First-principles data

| Compound | Space group | Case | Theory | Remark | Result |
|---|---|---|---|---|---|
| indium zinc oxide (amorphous, 2 In per 1 Zn) | - | O atom (bonded to 3 In and 1 Zn; 3.57 Å from the defect) (the lower in coupling of 2 such) at an O vacancy (charge +2; the missing O was bonded to 3 In; nearest metals In at 2.0 Å, In at 2.5 Å, In at 3.4 Å, In at 3.5 Å and In at 3.7 Å) | r²SCAN | such values missed their lab check; a learned potential made the glass | ¹⁷O quadrupole coupling C_Q (eQV_zz/h) 2.54 MHz; electric-field-gradient (EFG) asymmetry η 0.74 |
| zinc-blende AlAs | F-43m | Te on As's site next to a vacancy of As, in its lowest form at each charge | r²SCAN | the pair may not be bound; not checked against measurements | V$_{rel}$ (q = +2, E$_F$ = VBM) 3.6 Å^3; trace of the relaxation volume tensor for q = +2, E$_F$ at the CBM -2.7 Å^3; minimum dE_f/dε over defect orientations for biaxial tensile strain in the (001) plane, q = +2, E$_F$ at the VBM -37 meV/%; max. slope of formation energy vs. (001) biaxial tensile strain across orientational variants of the defect, q = +2, E$_F$ = VBM 19 meV/%; strain sensitivity of the defect formation energy under [110] uniaxial tensile stress, signed minimum over orientations (q = +2, Fermi level at VBM) -30 meV/%; formation energy change per unit tensile strain under [110] uniaxial stress, highest value over orientations, q = +2, E$_F$ at the valence band maximum 49 meV/% |
| amorphous In-Ga-Zn oxide (In:Ga:Zn = 2:1:3) | - | Zn atom (neighbours O at 1.93, 1.95, 2.08, 2.20 and 2.39 Å; nearest metal Zn at 2.95 Å; 2.58 Å from the defect) at interstitial H (charge +1; as a hydroxyl; nearest metals Zn at 2.6 Å, Ga at 2.8 Å, In at 2.8 Å, In at 2.8 Å and Ga at 2.9 Å) | LAK on r²SCAN geometries | such values missed their lab check; a learned potential made the glass; includes a lasting rearrangement of the glass; the sign means little, as η is near 1 | nuclear quadrupole coupling constant C_Q of ⁶⁷Zn -21.2 MHz; electric-field-gradient (EFG) asymmetry η 0.92 |
| bare Pd(111) surface | - | O atom (in OH; bonded to H, and to 3 Pd of the surface) of the adsorbed product of the step H2O → OH* + H* (H2O dissociates at a bond to H), coverage 0.95 per nm² | RPBE ΔSCF on r²SCAN+rVV10 geometries | the product may have lower forms | O 1s binding energy (referenced to the Fermi level, calibrated to one measured line) 530.55 eV |
| fluorinated ZnO(10-10) surface of wurtzite, 11.9 F per nm² | - | N atom (bonded to 2 H and C, and to Zn of the surface; donating an H bond to F) of intact adsorbed aniline, coverage 0.75 per nm² | PBEsol ΔSCF on r²SCAN+rVV10 geometries | not checked against measurements; the surface is metastable, as it has a lower form; a bond of the surface opens | N 1s binding energy shift relative to N bonded to 2 H and C in gas-phase aniline 1.72 eV |
| α-cristobalite SiO2(101) with 4.9 single silanols per nm² | - | Sb atom (in C4H9O2Sb; bonded to 2 O, and to O of the surface) of the adsorbed product of the step O-Sb(OEt)2* + H → O-Sb(OEt)(OCHMe)* + H2 (earlier: Sb(OEt)3 binds at O-H and loses OEt as EtOH), coverage 0.61 per nm² | r²SCAN on r²SCAN+rVV10 geometries | the product may have lower forms | initial-state Bader charge of Sb (no core hole) 1.93 e; site-resolved Sb spin moment in the electronic ground state 0.03 μB |
| OH adsorbed on the clean Cu(110) surface | - | coverage 0.93 per nm², intact | r²SCAN+rVV10 | - | shortest O(adsorbate)-Cu(surface) bond length 1.93 Å; maximum change in O–H bond length upon adsorption -0.010 Å |
| solid Pt(C8H8NO)2 (C8H8NO has SMILES CC([O-])=Cc1ccccn1) | - | molecular crystal, space group P21/c, 2 formula units per primitive cell, hypothetical packing copied from the Pd analogue | PBE0-D4//rev-vdW-DF2 | the same calculation in rev-vdW-DF2 missed its lab check on differences between like compounds | static sublimation energy without vibrational contributions 145.4 kJ mol⁻¹; solid-to-gas enthalpy change at 298 K 141.6 kJ mol⁻¹; van der Waals (D4) contribution to the static-lattice sublimation energy 168.8 kJ mol⁻¹ |
| bare Co(0001) | - | C atom (bonded to 3 H and C) of intact adsorbed BuSH, coverage 1.19 per nm² | r²SCAN+rVV10 | at best metastable, as a reacted form is lower | minimum C–H bond length 1.09 Å; maximum bond distance r$_{max}$(C–H) 1.10 Å; C–C bond length 1.52 Å; z − z(top heavy atom of the adsorbate-free surface) 3.9 Å |
| gas-phase reaction Ti(NMe2)3(OAc) → Ti(NMe2)3 + OAc | - | - | a collision-limit estimate on CCSD(T)//PBE0-D3(BJ) | not checked against measurements; the program warned about an electronic state | upper-limit estimate of log10(k$_∞$ / s⁻¹) at T = 200 °C -36.3; upper-limit estimate of log10(k$_∞$ / s⁻¹) at T = 300 °C -26.6; upper-limit estimate of log10(k$_∞$ / s⁻¹) at T = 400 °C -19.7 |
| Ge(100)-(2×1), with one SH and one H on each dimer, and every SH on the same side of the row | - | reaction S-H* + WF6 → S-WF5* + HF (first ligand exchange), 1.28 nm² cell | transition-state theory on r²SCAN+rVV10 | this method missed its lab check on barriers | decadic logarithm of the rate per available site in 1/s, from the gas phase over the barrier, at 1 Torr and 100 °C -7.6; decadic logarithm of the rate per available site in 1/s, from the gas phase over the barrier, at 1 Torr and 200 °C -6.0; decadic logarithm of the rate per available site in 1/s, from the gas phase over the barrier, at 1 Torr and 300 °C -5.0; decadic logarithm of the rate per available site in 1/s, from the gas phase over the barrier, at 1 Torr and 400 °C -4.2; common logarithm of the rate constant in s⁻¹ for the adsorbed reactant to cross the barrier at 100 °C -0.8; common logarithm of the rate constant in s⁻¹ for the adsorbed reactant to cross the barrier at 200 °C 1.6 |
| N(CH$_3$)$_2$ ligand loss, Mo((CH$_3$)$_3$CN)2(N(CH$_3$)$_2$)2(ads) → Mo((CH$_3$)$_3$CN)2(N(CH$_3$)$_2$)(ads) + N(CH$_3$)$_2$(ads), on Mo(321) with 5.4 Al atoms/nm² preadsorbed | - | 1.67 nm² cell | harmonic transition-state theory on RPBE//rev-vdW-DF2 | may be too fast, as any rise to the separated fragments isn't counted | log10 of the reaction probability per incident gas molecule at 300 °C -21.3 |
| a shorted capacitor of polar (Pca21) Hf0.5Zr0.5O2 (001) between Ti-ended TiN(111) electrodes | - | 8 cation planes thick, ordered alloy, rock-salt TiN strained to fit the film, abrupt single-domain model, polarization counted from cubic fluorite, with 1/2 F added for each outermost cation at its top interface, polarized toward the top interface | RPBE on r²SCAN+rVV10 geometries | not checked against measurements; sensitive to spin | normal component of the electric field within the film (negative if directed against the polarisation) -0.6 MV/cm |
| F diffusion in bulk Ir | - | - | GGA-PBEsol | the same calculation in r2SCAN missed its lab check | migration energy of the substitutional fluorine–iridium vacancy complex 2.63 eV; diffusion barrier of interstitial F 1.30 eV |
| the reaction SiH2Cl2* → SiHCl2* + H* on Si-terminated NiSi2(111) precovered with 8.7 Cl per nm² | - | 1.15 nm² cell | RPBE//rev-vdW-DF2 | not checked against measurements; the surface itself rearranges; an adsorbed state may be short-lived | reaction energy relative to isolated adsorbed species, without coadsorbate interactions 1.87 eV |
| a single Au adatom at a B step (with a triangular microfacet) of Os(0001) | - | - | RPBE | - | E$_{step}$ − E$_{terrace}$ (adatom at the lower step edge) -0.316 eV |